Computed values

At the r2SCAN+rVV10 level, a loss peak (mostly the bend of OH bonded to two Zr) in the infrared difference spectrum (after less before, reacting groups only, field normal to the surface, 20 cm-1 line width) of the step O-H* + MoO2Cl2 → O-MoO2Cl* + HCl on hydroxylated monoclinic ZrO2(001), with 7.5 bridging OH per nm² (1.1 nm² cell) (remark: such values missed their lab check in r2SCAN+rVV10; the product may have lower forms) shows a band position (harmonic approximation) of 1032 cm^-1.

According to PBEsol on r2SCAN geometries, an extra Rb atom in porous organosilicate glass (SiCOH) with two methyl groups to three Si (mean over cells' lowest sites) (remark: not checked against measurements; the glass is a bond-switching model; charge or spin leaves the guest in some cells) has a (1+/0) donor level above the valence band of 4.87 eV.

At the r2SCAN+rVV10 level, a gain peak (mostly the antisymmetric deformation of CH3 bonded to C; the higher in wavenumber of 2 such) in the infrared difference spectrum (after less before, reacting groups only, field normal to the surface, 20 cm-1 line width) of the step O-H* + Hf(MeCp)2Me(OMe) → O-Hf(MeCp)2Me* + MeOH on α-cristobalite SiO2(101) with 4.9 single silanols per nm² (1.6 nm² cell) (remark: not checked against measurements; the product may have lower forms) shows a per-cell gain in infrared absorption intensity, given as that of one equally tall line of 7.6 km/mol.

At the r2SCAN+rVV10 on rev-vdW-DF2 geometries level, an ordered monolayer of the carboxylic acid C8H8O2 (R-COOH → RCOO* + ½ H2, R = benzyl) on clean tungsten (110) surface (remark: this kind of calculation missed its lab check; at one density or more, a carboxylate has bent over, and binds through its carbon too) shows a surface density that minimises the energy per adsorbed molecule (3.54, 4.04 and 4.72 compared) of 3.54 molecules/nm².

According to rev-vdW-DF2, Sb_4 on α-Al2O3(0001) with 15.3 μ-OH per nm² (hydroxylated surface) (most stable cluster geometry obtained, surface reaction not included) (remark: the same calculation in r2SCAN+rVV10 missed its lab check) has an island binding energy per atom with respect to well-separated adatoms (> 0 if bound) of 1.96 eV, a detachment energy of one atom to an isolated adatom of 3.09 eV, an E_bind per atom, free-atom reference (positive = stable) of 2.57 eV and a fragmentation energy, N → 2 + 2 atoms, both fragments adsorbed of 2.56 eV.

At the r2SCAN meta-GGA level, Cl_O in amorphous In-Ga-Zn-O (In:Ga:Zn = 2:1:2) (remark: a learned potential made the glass; not checked against measurements; some of the neutral vacancies are shallow in r2SCAN, and may ionise in a larger cell) shows a standard deviation over sites of the Fermi level, counted upwards from the conduction band minimum, at which the ion takes two electrons and parts into a neutral O vacancy and a distant ion (charge +1) of 0.27 eV.

According to rev-vdW-DF2 with HSE06 band edges, a Zn_Al center in InAl3As4 (P-43m) (chemically ordered alloy, elemental reservoirs (Δμi = 0 for all species)) (remark: not checked against measurements) has a defect formation energy at mid-gap of 0.65 eV and a preferred defect charge q with the electron chemical potential at mid-gap of -1 e.

At the r2SCAN meta-GGA level, cation–anion co-doped tetragonal Hf0.5Zr0.5O2 (P42/nmc) with Gd on 12.5% of cation sites and F on 6.25% of anion sites (zero stress, one Hf14Zr14Gd4O60F4 special quasirandom structure (SQS)) (remark: not checked against measurements) shows a smallest pseudocubic lattice constant of 5.131 Å, an intermediate axis length of the pseudocubic unit cell of 5.144 Å and a longest pseudocubic lattice parameter of 5.232 Å.